{"compound": "Zr2S3Se", "space_group": "Imm2", "method": "MACE-MPA-0 (machine-learned potential)", "ΔE_f [eV per atom]": -1.46}